{"formula": "ZnSiN2", "sg": "P3m1", "case": "+1.5% uniaxial strain along [11-20]", "xc": "DD-PBE0", "calculated bandgap [eV]": 2.01}